Calculated properties

Compound & Space group & Functional & Absorption of a small sphere in water (400 to 700 nm) [μm²/μm³] & Absorption of a small sphere in water (700 to 1350 nm) [μm²/μm³] \\
\hline
monoclinic Y4BiSeS2 & P2/m & DFT (r2SCAN) & 21 & 10 \\
monoclinic MgPd3Ag & C2/c & DFT (r2SCAN) & 21 & 5.7 \\
trigonal Mn2CrO6 & P-31m & r²SCAN+U & 4.7 & 6.0 \\
Y2Ag3 & I4/mmm & DFT (r2SCAN) & 22 & 8.1 \\